Computed values

Q: What does DFT-r2SCAN give for AlLaMg2Pt4 (R-3m)?
A: The lightness (L*) is 85, the CIE 1976 a* coordinate is -3, the yellowness (b*) is 10 and the chroma C* is 11.

Q: What does r2SCAN+rVV10 give for AgCuGeTe4Zn (I-4)?
A: The lightness (L*) is 62, the CIE 1976 a* coordinate is -2, the yellowness (b*) is -4 and the chroma C* is 5.